Within r²SCANh, sulvanite Cu3NbS4 [P-43m] is found to have a magnetic moment of 0.00 μB per atom.